Calculated properties

compound; system; theory; remark; result
SiH₃SiH₂SiH₂(ads) → SiH₂SiH₂(ads) + SiH₃(ads) on NiSi(010) (Ni–Si termination, axis order b < a < c); -; harmonic transition-state theory on RPBE//rev-vdW-DF2; a pose with a barely broken bond is lower; log₁₀(k_−1/s⁻¹), reverse step, per site with θ = 1 for each reacting adsorbate, T = 300 °C 4.7
reaction Ni(tmeda)(C2H5)Cl* → Ni(tmeda)(C2H4)Cl* + H* on Al-terminated Ni2Al3(10-11); tmeda: tetramethylethylenediamine; harmonic transition-state theory on RPBE//rev-vdW-DF2; further bonds break past the saddle; log₁₀(k_−1/s⁻¹), reverse step, per site with θ = 1 for each reacting adsorbate, T = 300 °C 1.5
the reaction Ta(NH)I3* + H* → Ta(NH)I2* + HI* on N-terminated ε-TaN(10-11); -; harmonic transition-state theory on rev-vdW-DF2; "this method missed its lab check on barriers; the barrier may be far too high, as the path may not begin at the reactant's lowest pose"; log₁₀(k_−1/s⁻¹), reverse step, per site with θ = 1 for each reacting adsorbate, T = 300 °C -3.5
*BBr₃ → *BBr₂ + *Br over Mo(111); -; harmonic transition-state theory on RPBE//rev-vdW-DF2; -; log₁₀(k_−1/s⁻¹), reverse step, per site with θ = 1 for each reacting adsorbate, T = 300 °C 5.5
the reaction N2H4* + F* → NH2NH* + HF* on Ru(0001) precovered with 11.8 F per nm²; 1.02 nm² cell; harmonic transition-state theory on optB88-vdW//rev-vdW-DF2; "the same calculation in rev-vdW-DF2 missed its lab check on clean surfaces' barriers; an adsorbed state may be short-lived"; log₁₀(k_−1/s⁻¹), reverse step, per site with θ = 1 for each reacting adsorbate, T = 300 °C 3.5
reaction Al(CH₃)₃* + RuF₅* → Al(CH₃)₃F* + RuF₄* on the Al/Ru-terminated RuAl(110) surface; -; harmonic transition-state theory on optB88-vdW//rev-vdW-DF2; "the same calculation in rev-vdW-DF2 missed its lab check on barriers; a bond is so stretched that an adsorbate may be little more than its pieces; only an estimate, as no saddle converged"; log₁₀(k_−1/s⁻¹), reverse step, per site with θ = 1 for each reacting adsorbate, T = 300 °C -4.7
surface reaction SiH₄_ad → SiH₃_ad + H_ad on Si-terminated MoSi₂(112) (tetragonal phase) in the presence of 4.8 coadsorbed Cl per nm²; 1.24 nm² cell; harmonic transition-state theory on RPBE//rev-vdW-DF2; "the surface itself rearranges; the layer rearranges into a higher form than its reference, and a lower one may exist; the saddle has no imaginary mode on a rigid slab"; log₁₀(k_−1/s⁻¹), reverse step, per site with θ = 1 for each reacting adsorbate, T = 300 °C 6.4
surface reaction SiH₃Cl* → SiH₂Cl* + H* over CoSi(100) (Co/Si termination) at a Me-amd coverage of 3.2 per nm²; 1.56 nm² cell, Me-amd: N,N'-dimethylacetamidinate; harmonic transition-state theory on RPBE//rev-vdW-DF2; "the layer rearranges into a lower form than its reference; the layer has a lower arrangement that the search missed; the surface itself rearranges; the layer rearranges into a higher form than its reference, and a lower one may exist"; log₁₀(k_−1/s⁻¹), reverse step, per site with θ = 1 for each reacting adsorbate, T = 300 °C 7.3
reaction Rh(MeCp)* + O* → Rh* + cyclo[C(CH3)(O)CHCHCHCH]* on Rh(100); -; harmonic transition-state theory on optB88-vdW//rev-vdW-DF2; "the same calculation in rev-vdW-DF2 missed its lab check on barriers; the saddle is only one stage's, and another may be higher; DFT didn't follow the whole path"; log₁₀(k_−1/s⁻¹), reverse step, per site with θ = 1 for each reacting adsorbate, T = 300 °C 3.3
elementary step SiH₂Cl₂* → SiHCl₂* + H* on the Si termination of Mo₃Si(110) at 5.9 nm⁻² I precoverage; 1.35 nm² cell; harmonic transition-state theory on RPBE//rev-vdW-DF2; an adsorbed state may be short-lived; log₁₀(k_−1/s⁻¹), reverse step, per site with θ = 1 for each reacting adsorbate, T = 300 °C 13.1
the reaction AlH(CH3)2Cl* + Cu* → Al(CH3)2Cl* + CuH* on Al/Cu-terminated θ-CuAl2(101); -; harmonic transition-state theory on rev-vdW-DF2; "this method missed its lab check on barriers; the saddle has no imaginary mode on a rigid slab"; log₁₀(k_−1/s⁻¹), reverse step, per site with θ = 1 for each reacting adsorbate, T = 300 °C 9.2
Si₃H₈(ads) → SiH₃SiH₂SiH₂(ads) + H(ads) on C54 TiSi₂(111) (Si termination, CH₃CH(CH₃)O precoverage 4.4 nm⁻²); 1.36 nm² cell; harmonic transition-state theory on r²SCAN+rVV10//rev-vdW-DF2; "the same calculation in rev-vdW-DF2 missed its lab check on clean surfaces' barriers; the surface itself rearranges; the layer rearranges into a higher form than its reference, and a lower one may exist; the layer has a lower arrangement that the search missed; the saddle has no imaginary mode on a rigid slab; counts from the reactant's rearranged layer; the top may be too high, as its layer is in a higher form than the reactant's; the search may have missed a lower arrangement of the layer; the barrier may be too low, as DFT didn't follow the whole path"; log₁₀(k_−1/s⁻¹), reverse step, per site with θ = 1 for each reacting adsorbate, T = 300 °C -1.3
SiHCl₃* scission to SiHCl₂* + Cl* on Si-terminated IrSi (011) (axis convention b < a < c) precovered by 7.6 Si nm⁻²; 1.57 nm² cell; harmonic transition-state theory on r²SCAN+rVV10//rev-vdW-DF2; "the same calculation in rev-vdW-DF2 missed its lab check on clean surfaces' barriers; the surface itself rearranges; a pose with a barely broken bond is lower; an adsorbed state may be short-lived; the saddle is mainly another motion than the bond's breaking"; log₁₀(k_−1/s⁻¹), reverse step, per site with θ = 1 for each reacting adsorbate, T = 300 °C -1.5
SiH₄* scission to SiH₃* + H* on Si-terminated PtSi (011) (axis convention b < a < c) precovered by 15.8 Si nm⁻²; 1.58 nm² cell; harmonic transition-state theory on RPBE//rev-vdW-DF2; "the surface itself rearranges; the layer rearranges into a lower form than its reference; an adsorbed state may be short-lived; the search may have missed a lower arrangement of the layer"; log₁₀(k_−1/s⁻¹), reverse step, per site with θ = 1 for each reacting adsorbate, T = 300 °C -2.0
the reaction SiH2I2* → SiH2I* + I* on Si-terminated NbSi2(10-12) precovered with 5.2 I per nm²; 1.53 nm² cell; harmonic transition-state theory on RPBE//rev-vdW-DF2; "the surface itself rearranges; an adsorbed state may be short-lived; a lower path, on which other bonds change too, may exist"; log₁₀(k_−1/s⁻¹), reverse step, per site with θ = 1 for each reacting adsorbate, T = 300 °C -6.4
dissociation of adsorbed NH₃ to adsorbed NH₂ and H on Ir(211) with 1.6 preadsorbed acetylacetonate ligands per nm²; 1.82 nm² cell, acac: acetylacetonate; harmonic transition-state theory on RPBE//rev-vdW-DF2; "the layer has a lower arrangement that the search missed; counts from the reactant's rearranged layer; the search may have missed a lower arrangement of the layer"; log₁₀(k_−1/s⁻¹), reverse step, per site with θ = 1 for each reacting adsorbate, T = 300 °C -0.2
reaction Hf(CH3O)(MeCp)2(CH3)* → Hf(CH3O)(MeCp)2(CH2)* + H* on Hf/N-terminated HfN(100); -; harmonic transition-state theory on RPBE//rev-vdW-DF2; -; "log₁₀(k_−1/s⁻¹), reverse step, per site with θ = 1 for each reacting adsorbate, T = 300 °C 2.7; log10 of the probability of reaction per surface impingement from the gas at 300 °C -18.5"
reaction Al(CH3CH(CH2)CH3)2(Cp)* → Al(CH3CH(CH2)CH3)2* + (Cp)* on Al/Cu-terminated η2-CuAl(001) (axes b < c < a); -; harmonic transition-state theory on RPBE//rev-vdW-DF2; -; "log₁₀(k_−1/s⁻¹), reverse step, per site with θ = 1 for each reacting adsorbate, T = 300 °C 5.8; log10 of the probability of reaction per surface impingement from the gas at 300 °C -11.5"
elementary step Si₂H₆(ads) → SiH₃SiH₂(ads) + H(ads) on CsCl-structured RuSi(110) terminated by both Ru and Si, at a trimethylenemethane precoverage of 2.1 nm⁻²; 0.97 nm² cell, tmm: trimethylenemethane; harmonic transition-state theory on rev-vdW-DF2; "this method missed its lab check on clean surfaces' barriers; a bond is so stretched that an adsorbate may be little more than its pieces"; log₁₀(k_−1/s⁻¹), reverse step, per site with θ = 1 for each reacting adsorbate, T = 300 °C 6.8
elementary step SiH₃CH₃* → CH₃* + SiH₃* over the Si termination of TaSi₂(10-12) in the presence of preadsorbed iodine (6.5 atoms/nm²); 1.53 nm² cell; harmonic transition-state theory on r²SCAN+rVV10//rev-vdW-DF2; "the same calculation in rev-vdW-DF2 missed its lab check on clean surfaces' barriers; the surface itself rearranges; the layer rearranges into a higher form than its reference, and a lower one may exist; an adsorbed state may be short-lived; the barrier may be far too high, as the path may not begin at the reactant's lowest pose; the search may have missed a lower arrangement of the layer; only an estimate, as no saddle converged"; log₁₀(k_−1/s⁻¹), reverse step, per site with θ = 1 for each reacting adsorbate, T = 300 °C 8.2
*CH₃F → *CH₃ + *F over Pt(111); -; harmonic transition-state theory on RPBE//rev-vdW-DF2; -; "log₁₀(k_−1/s⁻¹), reverse step, per site with θ = 1 for each reacting adsorbate, T = 300 °C -2.3; log10 of the probability of reaction per surface impingement from the gas at 300 °C -20.8"
the reaction NH* → H* + N* on Sc/Si-terminated ScSi(010) (axes c < a < b); -; harmonic transition-state theory on optB88-vdW//rev-vdW-DF2; the same calculation in rev-vdW-DF2 missed its lab check on barriers; log₁₀(k_−1/s⁻¹), reverse step, per site with θ = 1 for each reacting adsorbate, T = 300 °C 1.2
the reaction SiI2N(C(CH3)(NCH3))(CH3)* → Me-amd* + SiI2* on Co/Si-terminated CoSi2(110); Me-amd: N,N'-dimethylacetamidinate; harmonic transition-state theory on optB88-vdW//rev-vdW-DF2; "the same calculation in rev-vdW-DF2 missed its lab check on barriers; an adsorbate has partly split"; log₁₀(k_−1/s⁻¹), reverse step, per site with θ = 1 for each reacting adsorbate, T = 300 °C 6.4
the reaction CNH2* → NH2* + C* on Al/Co-terminated CoAl(110); -; harmonic transition-state theory on optB88-vdW//rev-vdW-DF2; the same calculation in rev-vdW-DF2 missed its lab check on barriers; log₁₀(k_−1/s⁻¹), reverse step, per site with θ = 1 for each reacting adsorbate, T = 300 °C 2.9